{"compound": "Ba3HfV2O9", "space_group": "C2", "method": "r2SCAN+U", "mean phonon frequency (Ba) [cm-1]": 117, "mean phonon frequency (Hf) [cm-1]": 161, "mean phonon frequency (V) [cm-1]": 300, "mean phonon frequency (O) [cm-1]": 392}
{"compound": "K2NiF4-type Rb2MgF4", "method": "r²SCAN", "mean phonon frequency (Rb) [cm-1]": 97, "mean phonon frequency (Mg) [cm-1]": 339, "mean phonon frequency (F) [cm-1]": 252}
{"compound": "wurtzite-stannite Cu2CdSiSe4", "method": "r²SCAN", "mean phonon frequency (Cu) [cm-1]": 116, "mean phonon frequency (Cd) [cm-1]": 95, "mean phonon frequency (Si) [cm-1]": 351, "mean phonon frequency (Se) [cm-1]": 159}
{"compound": "MnInMoF6", "space_group": "P-31c", "method": "r2SCAN+U", "mean phonon frequency (Mn) [cm-1]": 195, "mean phonon frequency (In) [cm-1]": 54, "mean phonon frequency (Mo) [cm-1]": 219, "mean phonon frequency (F) [cm-1]": 263}
{"compound": "RbSmS2", "space_group": "R-3m", "method": "r2SCAN+rVV10", "mean phonon frequency (Rb) [cm-1]": 84, "mean phonon frequency (Sm) [cm-1]": 109, "mean phonon frequency (S) [cm-1]": 214}
{"compound": "MgBeSi2As4", "space_group": "I-4", "method": "r²SCAN", "mean phonon frequency (Mg) [cm-1]": 276, "mean phonon frequency (Be) [cm-1]": 422, "mean phonon frequency (Si) [cm-1]": 338, "mean phonon frequency (As) [cm-1]": 174}
{"compound": "K2MnNb6Cl18", "space_group": "R-3", "method": "r2SCAN+U", "mean phonon frequency (K) [cm-1]": 66, "mean phonon frequency (Mn) [cm-1]": 129, "mean phonon frequency (Nb) [cm-1]": 213, "mean phonon frequency (Cl) [cm-1]": 196}
{"compound": "B2 FeSi", "method": "r²SCAN", "mean phonon frequency (Fe) [cm-1]": 278, "mean phonon frequency (Si) [cm-1]": 348}
{"compound": "BaV4O9", "space_group": "P2/c", "method": "r2SCAN+U", "mean phonon frequency (Ba) [cm-1]": 76, "mean phonon frequency (V) [cm-1]": 325, "mean phonon frequency (O) [cm-1]": 445}
{"compound": "MgCdGe2As4", "space_group": "I-4", "method": "r2SCAN+rVV10", "mean phonon frequency (Mg) [cm-1]": 247, "mean phonon frequency (Cd) [cm-1]": 101, "mean phonon frequency (Ge) [cm-1]": 188, "mean phonon frequency (As) [cm-1]": 171}
{"compound": "Ti2VO4", "space_group": "Fdd2", "method": "r2SCAN+U", "mean phonon frequency (Ti) [cm-1]": 270, "mean phonon frequency (V) [cm-1]": 277, "mean phonon frequency (O) [cm-1]": 435}
{"compound": "Ba3Sc2WO9", "space_group": "P-3m1", "method": "r²SCAN", "mean phonon frequency (Ba) [cm-1]": 104, "mean phonon frequency (Sc) [cm-1]": 293, "mean phonon frequency (W) [cm-1]": 195, "mean phonon frequency (O) [cm-1]": 389}